compound	case	theory	remark	result
gas-phase reaction MoF6 + SiH4 → MoHF5 + SiH3F	-	CCSD(T)//PBE0-D3(BJ)	not checked against measurements	apparent enthalpy barrier of the single step at 298 K, relative to infinitely separated reactants 93.3 kJ/mol
reaction WCl5(NCO)(g) + e⁻ → WCl5(g) + NCO⁺(g) + 2e⁻	-	r2SCAN-D4//ωB97X-D3(BJ)	not checked against measurements	0 K thermochemical threshold energy 14.63 eV
β-ZrF4(100)	ligand transfer F* + AlCl2(CH3) → Cl* + AlFCl(CH3), which hands Cl to a top Zr atom (originally bonded to 6 F), 1.54 nm² cell	r2SCAN+rVV10	this method missed its lab check on barriers; a higher saddle may lie on the way	reaction barrier with respect to the adsorbed reactant 0.02 eV; ΔETS (relative to the separated reactants) -1.83 eV; reverse activation energy from the adsorbed products 0.19 eV; largest cumulative energy rise from any state to a later one on the reaction and desorption pathway 2.03 eV
gaseous Ga(NEtMe)3	name: tris(ethylmethylamido)gallium	r2SCAN-D4//ωB97X-D3(BJ)	not checked against measurements	adiabatic ionization energy 6.85 eV; electron affinity E(optimized neutral) − E(optimized anion) 0.30 eV; vertical detachment energy of the anion 1.16 eV
fifth intermediate in the aqueous cleavage of the Si-N bond of Si(NH2)2F-NH2 (a cluster model of silicon nitride) by HF with H3O⁺	3 further explicit waters, etchant at 1 mol/L, its parts already together, associative path; at this point: adduct	ωB97M-V/SMD//B3LYP-D4	-	Wiberg bond index of the Si–N bond to the leaving group 0.48; intrinsic atomic orbital (IAO) charge on the Si center 1.88 e; leaving N atom charge (IAO) -0.76 e; Si–O Wiberg index for the newly created bond 0.60
surface reaction CH3C(C)CHC(CH2)CH2(ads) + O(ads) → CH3C(C)CC(CH2)CH2(ads) + OH(ads) on Ru(10-15)	-	RPBE//rev-vdW-DF2	-	Ea relative to separately adsorbed reactants 1.79 eV
sapphire (Al2O3)	interstitial Ru atom, total magnetic moment 2 μB for q = 0 and 1 μB for q = -1	HSE06 + one-dimensional multiphonon theory	the spin is unsure; a lower electronic state was found; one charge is never the lowest (negative U); one vibration describes it poorly; from an extrapolated curve; such values missed their lab check badly, and real capture can be far faster	electron trapping cross-section at 300 K, direct multiphonon mechanism, trap charge 0 before capture 5.3e-24 cm²; electron trapping cross-section at 450 K, direct multiphonon mechanism, trap charge 0 before capture 8.4e-21 cm²; electron capture coefficient Cn at 300 K by direct multiphonon capture, initial charge state 0 9.9e-17 cm³/s
clean β2(2×4) reconstruction of GaAs(001)	reaction PH2C(CH3)3(g) → PHC(CH3)3* + H* (dissociative adsorption; PHC(CH3)3 goes to the Ga atom and H to the As atom) at a threefold atom at the trench's edge and the dimer atom that it bears (bare Ga and bare As), in-plane supercell area 2.55 nm²	r2SCAN+rVV10	-	zero-point vibrational energy (ZPVE) correction to the barrier height, measured from the adsorbed state -0.12 eV; ZPE correction to the transition state energy, referenced to the separated reactants -0.09 eV; zero-point vibrational contribution to ΔE_ads in the pre-reaction state 0.03 eV; ZPE(product) − ZPE(separated reactants) -0.02 eV